Task: estimate the rev-vdW-DF2 result for S1 Se3 Sn4 (Pm, #6) (remark: doubtful).
Answer: hole effective mass mh* harmonically averaged over directions 0.465 m0

Q: What does r²SCAN give for Mg3Zn3SSe5 (Cm) (1 + 1 superlattice)?
A: The hole effective mass mh* harmonically averaged over directions is 0.420 m0.

Task: estimate the GGA-PBEsol result for As1 Mg3 P1 (P-3m1, #164) (m/n superlattice, m = 2, n = 2).
Answer: hole effective mass mh* harmonically averaged over directions 0.233 m0, arithmetic mean of the Voigt and Reuss shear moduli 27.65 GPa, Young's modulus (Voigt–Reuss–Hill average) 71.97 GPa, C11 108.6 GPa, C12 52.72 GPa and C13 31.73 GPa

Q: What does r²SCAN give for InI (Cmcm)?
A: The hole effective mass mh* harmonically averaged over directions is 0.272 m0.

Q: What does RPBE give for N2 O1 Si2 (Cmc21, #36)?
A: The hole effective mass mh* harmonically averaged over directions is 2.286 m0.

Task: estimate the r²SCAN result for NaAgSe (sodium silver selenide) (P4/nmm, #129) (m/n superlattice, m = 1, n = 1).
Answer: hole effective mass mh* harmonically averaged over directions 0.394 m0

Q: What does GGA-PBE give for MgZnSn2Se4 (magnesium zinc tin selenide) (Pm, #6) (m/n superlattice, m = 1, n = 1)?
A: The hole effective mass mh* harmonically averaged over directions is 0.499 m0.

Task: estimate the PBE+D3(BJ) result for Be1 Br1 Cl1 (Pbam, #55) (m/n superlattice, m = 1, n = 1).
Answer: hole effective mass mh* harmonically averaged over directions 2.072 m0